Calculated properties

crystal; case; theory; remark; result
Mo(110) + 0.9 Cl nm⁻² (terrace); etch step *MoO2 + *Cl → MoO2Cl(g) (the Mo is an adatom, and takes Cl from the terrace), 1.12 nm² cell; RPBE//r²SCAN+rVV10; "not checked against measurements; the open-shell product is less sure"; "overall reaction energy to the desorbed products 4.17 eV; product desorption energy 3.44 eV; desorption energy of the gaseous product from its lowest adsorbed form found 3.75 eV"
cyclo[C(CH2CH3)CH2CH2CH2CH2CH]* → cyclo[C(CH2CH3)CH2CH2CH2CHCH]* + H* on Ru(0001); -; r²SCAN+rVV10//rev-vdW-DF2; not checked against measurements; reaction energy at infinite separation of the adsorbed species -0.72 eV